- delta-WN in No. 187, +3% uniaxial strain along [0001]: r2SCAN-L density of states within about 0.2 eV of the Fermi level 0.560 states/eV per atom, mean Fermi velocity 6.722 10⁵ m/s, energy relative to the unstrained cell 13.04 meV/atom, uniaxial stress, positive in tension 14.96 GPa
- Bi6AgCo in No. 148, on the lattice of CoAgSn6: DFT (r2SCAN) density of states within about 0.2 eV of the Fermi level 0.619 states/eV per atom
- Ga3Al2N3P2 in Cm: PET-OMat-S (machine-learned potential) volume 15 Å³/atom
- Co4EuP3 in No. 123, +2% biaxial strain in the (001) plane: hybrid DFT (HSE06) net moment 0.9 μB/atom
- InY3N2 in No. 194: DFT (r2SCAN) lattice constant a 3.504 Å, lattice constant c 21.38 Å, density 5.983 g/cm³, mean distance to the nearest neighbour 2.559 Å
- Sc6C3N2 in No. 166: DFT (r2SCAN) shear modulus (Hill average) 47.44 GPa, Young's modulus (Hill average) 126.2 GPa, elastic constant C11 181.8 GPa, elastic constant C12 112.0 GPa, elastic constant C13 92.22 GPa, elastic constant C33 163.9 GPa
- Al2CoIr in No. 123, +3% biaxial strain in the (001) plane: WC density of states within about 0.2 eV of the Fermi level 0.301 states/eV per atom, mean Fermi velocity 4.370 10⁵ m/s, spin polarisation near the Fermi level 25.89 %, largest spin moment on one atom 0.389 μB
- Pt2SnS3Se3 in No. 156: DD-RSH-CAM+SOC theoretical band gap 1.2 eV
- Sc2MgO in No. 166: HSE12 density of states within about 0.2 eV of the Fermi level 0.393 states/eV per atom, mean Fermi velocity 4.532 10⁵ m/s, shear modulus (Hill average) 52.14 GPa, Young's modulus (Hill average) 129.6 GPa, elastic constant C11 191.6 GPa, elastic constant C12 37.28 GPa
- ErTlS2 in No. 194: hybrid DFT (HSE06) theoretical band gap 0.0 eV
- H3Se2 in P1: PBEsol+D3(BJ) theoretical band gap 2.7 eV
- C6H2Br2N2O in P212121, at 4 GPa: HSE06+D3(BJ) theoretical smallest direct gap 2.568 eV, hole mass (harmonic mean over directions) 4.996 m_e